We ran DFT (r2SCAN) on the C-for-Si substitution in the near-interface region of SiO2 on polar-oriented 4H-SiC (C-face (000-1) 4H-SiC/a-SiO2 interface 2, site 2.3 Å into the SiO2, bonded to 4 O) (remark: one site in one model; a metastable level in HSE06; includes a wider rearrangement of the stack; involves a charge that breaks a bond of the interface's own; not converged with the cell's size; the same calculation in HSE06 missed its lab check) and found that its transition level above valence band of 4H-SiC (0/-1) is 2.25 eV and its transition level above valence band of 4H-SiC (-1/-2) is 2.12 eV.